Computed values

- 4H-silicon carbide, Zn substitutional on Si, polytype 4H, site Si_h, q = -1, unpaired electrons: 1, N_def = 1E20 cm^-3, carrier scattering excluded, direction-averaged: r2SCAN + T-matrix and Boltzmann transport (remark: this method missed its lab check on dopants that give free carriers; the defect's scattering is probably a little low; leaves out scattering by the defect's spin or reorientation; rough, as its electronic state depends on the k-points) reduction of the lattice thermal conductivity at 300 K 58 %, added thermal resistivity at 300 K 3.2 m K/kW